Interstitial B in 2H-MoSe2 [P63/mmc] was studied in DFT-HSE06 (remark: a lower state may be missing; this method missed its lab check), where its highest stable charge equals 1 e and its lowest stable charge equals -1 e.

An Au-for-C substitution in 3C-silicon carbide was studied in DD-RSH-CAM (remark: a further charge may be stable), where its highest stable charge equals 3 e and its lowest stable charge equals 0.00 e.

Within DFT-HSE06, interstitial Co in 2H-WSe2 [P63/mmc] (remark: a lower state may be missing; this method missed its lab check) is found to have a highest stable charge of 1 e and a lowest stable charge of 0.00 e.

An Al-for-Si substitution in silicon carbodiimide nitride (Si₂CN₄) [Aea2, orthorhombic] was studied in r2SCAN with HSE06 band edges (remark: a further charge may be stable; this method missed its lab check), where its highest stable charge equals 0.00 e and its lowest stable charge equals -1 e.

Within DFT-HSE06, a Na-for-B substitution in zinc blende boron arsenide is found to have a highest stable charge of 1 e and a lowest stable charge of -2 e.

As at an interstitial site in ordered Hf₀.₅Zr₀.₅O₂ [P2₁, monoclinic] (ordered alloy) was studied in DD-RSH-CAM (remark: a lower state may be missing; this method missed its lab check), where its highest stable charge equals 5 e.

Ta at an interstitial site in β-silicon nitride was studied in r2SCAN with HSE06 band edges (remark: a lower state may be missing; a charge may not be stable; the carriers may be the host's own), where its highest stable charge equals 4 e.

A Ge-for-W substitution in tungsten trioxide (WO₃) [P2₁/c, monoclinic] was studied in r2SCAN with HSE06 band edges (remark: a further charge may be stable), where its highest stable charge equals 3 e and its lowest stable charge equals -2 e.

Ti at an interstitial site in CuAu-ordered Ga₀.₅Al₀.₅As [P-4m2, tetragonal] (ordered alloy) was studied in DD-RSH-CAM (remark: a lower state may be missing; this method missed its lab check), where its highest stable charge equals 2 e and its lowest stable charge equals 0.00 e.

A C-for-Ce substitution in ceria (CeO₂) was studied in DFT-HSE06, where its highest stable charge equals 4 e and its lowest stable charge equals 0.00 e.

A La-for-Ta substitution in B-tantalum pentoxide was studied in DD-RSH-CAM, where its highest stable charge equals 4 e and its lowest stable charge equals -2 e.

A Ge-for-Al substitution in alpha-alumina was studied in r2SCAN with HSE06 band edges (remark: this method missed its lab check), where its highest stable charge equals 1 e.

A P-for-F substitution in rhombohedral yttrium oxyfluoride [R-3m, rhombohedral] was studied in r2SCAN with HSE06 band edges (remark: a further charge may be stable), where its highest stable charge equals 6 e and its lowest stable charge equals -2 e.

O at an interstitial site in zinc blende cadmium sulfide was studied in DFT-HSE06 (remark: a lower state may be missing; this method missed its lab check), where its highest stable charge equals 1 e and its lowest stable charge equals 0.00 e.

W at an interstitial site in aluminum arsenide (AlAs) was studied in DD-RSH-CAM (remark: a lower state may be missing; a charge may not be stable; this method missed its lab check), where its highest stable charge equals 3 e.

Na on Al's site in AlSb [F-43m] was studied in DFT-HSE06 (remark: a further charge may be stable), where its highest stable charge equals 0.00 e and its lowest stable charge equals -2 e.

A W-for-B substitution in boron nitride (BN) [F-43m, cubic] was studied in DFT-HSE06, where its highest stable charge equals 2 e and its lowest stable charge equals -1 e.

Within DFT-HSE06, Mg on Ga's site in GaAl7N8 [Cm] (an ordered alloy) (remark: a further charge may be stable; not checked against measurements) is found to have a highest stable charge of 0.00 e and a lowest stable charge of -1 e.

Within r2SCAN+rVV10 with HSE06 band edges, a P-for-W substitution in 2H-tungsten disulfide [P6₃/mmc, hexagonal] (remark: a further charge may be stable; this method missed its lab check) is found to have a highest stable charge of 0.00 e and a lowest stable charge of -1 e.

Within DD-RSH-CAM, a Cu-for-Zn substitution in zinc selenide (ZnSe) (remark: a further charge may be stable; this method missed its lab check) is found to have a highest stable charge of 0.00 e and a lowest stable charge of -1 e.

W on Zr's site in ZrO2 [P42/nmc] was studied in DFT-HSE06, where its highest stable charge equals 2 e and its lowest stable charge equals -4 e.

an adatom of Cl on free-standing monolayer 1T-ZrS2 was studied in DFT-HSE06, where its highest stable charge equals 1 e and its lowest stable charge equals -1 e.

Within DD-RSH-CAM, a K substitutional in diamond (carbon) (remark: a further charge may be stable) is found to have a highest stable charge of 1 e and a lowest stable charge of -2 e.

Ge on Ti's site in anatase TiO2 [I41/amd] was studied in DFT-HSE06 (remark: the carriers may be the host's own; a charge may not be stable), where its highest stable charge equals 2 e.

Ni at an interstitial site in ferroelectric lithium tantalate [R3c, rhombohedral] was studied in DFT-HSE06 (remark: a further charge may be stable; a lower state may be missing; this method missed its lab check), where its highest stable charge equals 4 e and its lowest stable charge equals 0.00 e.

Within r2SCAN with HSE06 band edges, Au at an interstitial site in β-gallium oxide (remark: a lower state may be missing; a further charge may be stable) is found to have a highest stable charge of 3 e and a lowest stable charge of 1 e.

Interstitial As in alpha-quartz SiO2 [P3221] was studied in DFT-HSE06 (remark: a lower state may be missing; a further charge may be stable; this method missed its lab check), where its highest stable charge equals 3 e and its lowest stable charge equals -3 e.

A Ta-for-Ga substitution in indium gallium zinc oxide (ZnInGaO₄) [R3m, rhombohedral] was studied in r2SCAN with HSE06 band edges (remark: a further charge may be stable), where its highest stable charge equals 2 e and its lowest stable charge equals 0.00 e.

Within DFT-HSE06, Nb on Hf's site in 1T-HfS2 [P-3m1] (remark: this method missed its lab check) is found to have a highest stable charge of 1 e and a lowest stable charge of -1 e.

B at an interstitial site in wurtzite cadmium selenide was studied in DD-RSH-CAM (remark: a lower state may be missing; this method missed its lab check), where its highest stable charge equals 3 e and its lowest stable charge equals 0.00 e.

Within DFT-HSE06, C at an interstitial site in ordered Ge₀.₂₅Si₀.₇₅ [P-4m2, tetragonal] (ordered alloy) (remark: a lower state may be missing; this method missed its lab check) is found to have a highest stable charge of 1 e.

A Sb-for-In substitution in indium nitride (InN) was studied in r2SCAN with HSE06 band edges (remark: a further charge may be stable; this method missed its lab check), where its highest stable charge equals 2 e and its lowest stable charge equals 0.00 e.